| compound | method | d_min(C–Ir), adsorbate C to surface Ir [angstrom] | maximum C-C bond length within the adsorbate [angstrom] |
|---|---|---|---|
| cyclo[CH2CH2CH2CHCHCH] adsorbed on Ir(211) | rev-vdW-DF2 | 2.12 | 1.53 |